Computed values

Compound & Symmetry & Method & Result \\
\hline
AgCuAl2 & R3m, no. 160 & SevenNet-0 (machine-learned potential) & elastic constant C44 38.06 GPa; Poisson's ratio (Hill average) 0.370; longitudinal speed of sound in a polycrystal 4.928 km/s; transverse speed of sound in a polycrystal 2.237 km/s; elastic Debye temperature 302.1 K \\
Ru3Ga & P63/mmc, no. 194 & MACE-MPA-0 (machine-learned potential) & elastic constant C44 66.94 GPa \\
ordered In0.5Ga0.5S0.5Se0.5 & R3m, no. 160 & PET-OMat-S+D3(BJ) (machine-learned potential) & elastic constant C44 5.18 GPa; Poisson's ratio (Hill average) 0.305 \\
ordered InP0.8Sb0.2 & I-4m2, no. 119 & PET-OMat-S (machine-learned potential) & elastic constant C44 34.12 GPa \\
ordered InP0.6As0.4 & R3m, no. 160 & PET-OMat-S (machine-learned potential) & elastic constant C44 25.60 GPa; Poisson's ratio (Hill average) 0.270; Vickers hardness (empirical estimate) 4.364 GPa; longitudinal speed of sound in a polycrystal 4.330 km/s; transverse speed of sound in a polycrystal 2.430 km/s; elastic Debye temperature 266.0 K \\
HfZrCu & I4mm, no. 107 & PET-MAD-S 1.6 (machine-learned potential) & elastic constant C44 69.52 GPa; Poisson's ratio (Hill average) 0.305; longitudinal speed of sound in a polycrystal 4.107 km/s; transverse speed of sound in a polycrystal 2.177 km/s; elastic Debye temperature 272.0 K \\
CuAlHfTiO6 & R3, no. 146 & PBE & elastic constant C44 53.63 GPa; highest zone-centre vibration of the computed cell 682.3 cm⁻¹; energy of mixing from CuAlTi2O6 and CuAlHf2O6 in the R3 structure 12.82 meV/atom; Poisson's ratio (Hill average) 0.335; longitudinal speed of sound in a polycrystal 6.261 km/s; transverse speed of sound in a polycrystal 3.117 km/s \\
InAlS3 & R3c, no. 161 & PET-OMat-S (machine-learned potential) & elastic constant C44 29.01 GPa; Poisson's ratio (Hill average) 0.310; longitudinal speed of sound in a polycrystal 5.629 km/s; transverse speed of sound in a polycrystal 2.954 km/s; elastic Debye temperature 362.7 K \\
Hf3ZrSe8 & P-3m1 & PET-OMat-S+D3(BJ) (machine-learned potential) & elastic constant C44 17.66 GPa; energy of mixing from HfSe2 and ZrSe2 in the P-3m1 structure 0.460 meV/atom; Poisson's ratio (Hill average) 0.211 \\
ScZnAlO4 & R3m, no. 160 & MACE-MPA-0 (machine-learned potential) & elastic constant C44 58.71 GPa \\
tantalum monoarsenide & I41md, no. 109 & r2SCAN+D3(BJ) & elastic constant C44 100.9 GPa; Poisson's ratio (Hill average) 0.258; longitudinal speed of sound in a polycrystal 5.258 km/s; transverse speed of sound in a polycrystal 3.001 km/s; elastic Debye temperature 385.5 K \\
ordered Ga0.6Al0.4As0.4Sb0.6 & R3m, no. 160 & PET-MAD-S 1.6 (machine-learned potential) & elastic constant C44 31.28 GPa \\
ordered In0.4Ga0.6P & R3m, no. 160 & PET-OMAD-S+D3(BJ) (machine-learned potential) & elastic constant C44 31.51 GPa; Poisson's ratio (Hill average) 0.295; Vickers hardness (empirical estimate) 5.513 GPa; longitudinal speed of sound in a polycrystal 5.240 km/s; transverse speed of sound in a polycrystal 2.827 km/s; elastic Debye temperature 337.4 K \\
ordered In0.5Ga0.5Se & R3m, no. 160 & PET-MAD-S 1.6+D3(BJ) (machine-learned potential) & elastic constant C44 10.36 GPa \\
Si3Ge2Sn & P3m1, no. 156 & PET-OMAD-S (machine-learned potential) & elastic constant C44 28.47 GPa; Poisson's ratio (Hill average) 0.287; Vickers hardness (empirical estimate) 5.123 GPa; longitudinal speed of sound in a polycrystal 5.208 km/s; transverse speed of sound in a polycrystal 2.848 km/s; elastic Debye temperature 332.3 K \\
PbSi4C5 & R3m, no. 160 & PET-OMat-S (machine-learned potential) & elastic constant C44 108.8 GPa \\